| Formula | System | Functional | Remark | Lattice thermal conductivity at 300 K for a defect concentration of 1 × 10¹⁷ cm⁻³ [W m⁻¹ K⁻¹] | 300 K lattice thermal conductivity at a defect density of 1E18 cm-3 [W m⁻¹ K⁻¹] | 300 K lattice thermal conductivity at a defect density of 1E19 cm-3 [W m⁻¹ K⁻¹] | Lattice thermal conductivity at 300 K for a defect concentration of 1 × 10²⁰ cm⁻³ [W m⁻¹ K⁻¹] |
|---|---|---|---|---|---|---|---|
| β-SiC | substitutional Rh impurity at the Si site (Rh_Si), q = +1, without phonon-carrier scattering | PBEsol (partly with r2SCAN force constants) + T-matrix and Boltzmann transport | the same calculation in r2SCAN missed its lab check on dopants that give free carriers; the defect's scattering is probably a little low; may not be converged in the phonon mesh; from a small supercell, whose images affect the defect strongly | 478 | 450 | 361 | 197 |